| crystal | case | method | remark | base-10 logarithm of the equilibrium fractional coverage of the intact adsorbate at 250 °C, without reactions |
|---|---|---|---|---|
| amorphous SiO₂ with 4.1×10¹⁴ OH/cm² | Mo(C6H6)2 adsorbed on a full inhibitor layer of (dimethylamino)trimethylsilane (bound by SiMe3(NMe2) + H* → SiC3H9* + C2H7N; 2.8 per nm²), less one molecule per cell,, 1.45 nm² surface unit cell, gas-phase pressure of 10 Pa | transition-state theory on optB88-vdW//r2SCAN+rVV10 | not checked against measurements; a structure isn't fully relaxed; one patch of a glass that a learned potential made; the slab has a lower form; with estimated vibrations | -4.4 |